ordered Ga0.75Al0.25N (I-42m) | r²SCAN | Fröhlich coupling constant for electrons 0.51 | Eb of the large electron polaron 48.2 meV | mp* (large electron polaron) 0.247 m_e | Fröhlich αh 1.29 | binding energy of the large hole polaron 123.8 meV | large-polaron mass m_pol (holes) 1.591 m_e
GaAl3N4 (Pmn21) | r²SCAN | Fröhlich coupling constant for electrons 0.66 | Eb of the large electron polaron 70.9 meV | mp* (large electron polaron) 0.337 m_e | Fröhlich αh 1.47 | binding energy of the large hole polaron 158.8 meV | average LO phonon energy 106 meV
Ti2O3F2 (C2) | r²SCAN | Fröhlich coupling constant for electrons 7.47 | Fröhlich αh 5.29 | binding energy of the large hole polaron 465.3 meV | average LO phonon energy 82 meV | clamped-ion dielectric constant ε∞ for polaron modeling 4.65 | static relative permittivity εs entering the polaron model 39.9
AuPO4 (C2/c) | r²SCAN | Fröhlich coupling constant for electrons 2.59 | average LO phonon energy 87 meV | clamped-ion dielectric constant ε∞ for polaron modeling 3.87 | static relative permittivity εs entering the polaron model 5.8